Computed values

Task: estimate the DFT-HSE06 result for NaFeO2 (sodium ferrite) (space group I-42d).
Answer: formation energy per atom -1.78 eV per atom
In the lab, Na2Fe2O4 (phase not stated) shows a formation enthalpy of -1330.5 kJ/mol (298 K).

Task: estimate the DFT-HSE06 result for alpha-LiAlO2 (space group R-3m).
Answer: computed smallest direct gap 8.54 eV

Q: What does PBE+U give for SnVCl4 (space group I212121)?
A: The highest magnetic moment on any atom is 2.51 μ_B, the saturation magnetic polarisation Js is 0.00 T and the energy by which FM order is favored over the best competing order is -8 meV per magnetic atom.

Q: What does DFT-r2SCAN give for Ba2MnIF5 (space group P21/m)?
A: The V/N is 20.3 Å^3/atom.

Q: What does r²SCAN+rVV10 give for Ag(IO3)2 (space group P21/c)?
A: The formation energy per atom is -0.24 eV per atom.

Task: estimate the DFT-r2SCAN result for CsAgF6 (space group R-3).
Answer: density ρ 4.21 g/cm³, energy above the lowest-energy combination of other phases -40 meV/atom and E_coh 2.63 eV per atom

Q: What does DFT-r2SCAN give for ZrSeCl2 (space group Pnma)?
A: The density ρ is 3.42 g/cm³ and the E_coh is 4.58 eV per atom.

Q: What does DFT-PBEsol give for Ta2WMo3P2 (space group Fmm2)?
A: The V/N is 14.8 Å^3/atom.

Task: estimate the r²SCAN+D4 result for SbF3 (antimony(III) fluoride) (space group R3m).
Answer: net magnetic moment μ 0.00 μB per atom

Q: What does r²SCAN+U give for RhVF6 (space group R-3)?
A: The net magnetic moment μ is 0.00 μB per atom.

Task: estimate the DFT-PBE result for LiPd2Al (space group Fm-3m).
Answer: computed band-gap energy 0.00 eV

Q: What does DFT-r2SCAN give for Sc2C (discandium carbide) (space group P-3m1)?
A: The density ρ is 3.12 g/cm³ and the density of states at the Fermi level is 0.68 per eV per atom.

Q: What does DFT-HSE06 give for Rb2AgYCl6 (space group Fm-3m)?
A: The computed band-gap energy is 5.17 eV.

Q: What does PBEsol+DMFT at 600 K with a fixed double counting, paramagnetic give for Ti3PbH3 (space group Pm-3n)?
A: The DMFT gap in the paramagnetic phase is 0.0 eV, the DMFT quasiparticle mass enhancement m*/mb is 1.3, the linear specific-heat coefficient γ (DMFT, per f.u.) is 14.2 mJ/(mol K²), the largest equal-time local moment along one axis in DMFT is 1.64 μ_B and the maximum persistent local moment μ_loc (one Cartesian component, paramagnetic DMFT) is 0.2 μ_B.

Q: What does PBE force theorem give for MnCrS2Cl (space group Pnma) (transition: Curie)?
A: The Curie–Weiss temperature from the magnetic force theorem is -398 K.

Task: estimate the DFT-r2SCAN result for Ba3TiO5 (space group I4/mcm).
Answer: V/N 17.7 Å^3/atom

Task: estimate the DFT-r2SCAN result for MgWO4 (magnesium tungsten oxide) (space group F-43m).
Answer: net magnetic moment μ 0.00 μB per atom

Task: estimate the r²SCAN+U result for LiFeO2 (lithium iron dioxide) (space group P43212).
Answer: highest magnetic moment on any atom 3.71 μ_B, saturation magnetic polarisation Js 0.00 T and energy by which FM order is favored over the best competing order -262 meV per magnetic atom
Experiment gives LiFeO2 (tetragonal, I41/amd) an ordered moment of 4.5 μB (for Fe, 77 K).

Task: estimate the r²SCAN+rVV10 result for Rb2CrF6 (space group C2/m) (remark: the magnetic order is undecided).
Answer: net magnetic moment μ 0.22 μB per atom

Task: estimate the DFT-r2SCAN result for Sr2LuAsO6 (space group C2/m).
Answer: computed smallest direct gap 4.47 eV

Q: What does r²SCAN+U+rVV10 give for ZrTi2Cl6 (space group C2/m)?
A: The density ρ is 3.22 g/cm³ and the energy above the lowest-energy combination of other phases is 136 meV/atom.

Q: What does DFT-PBE give for Li2MgIr (space group Fm-3m)?
A: The net magnetic moment μ is 0.00 μB per atom.

Task: estimate the DFT-r2SCAN result for Mn2Ni2Zn (space group Imm2).
Answer: G-modulus 65 GPa and tensile modulus 169 GPa

Task: estimate the r²SCAN+rVV10 result for Mg2BeAs2 (space group I-42d).
Answer: computed band-gap energy 1.15 eV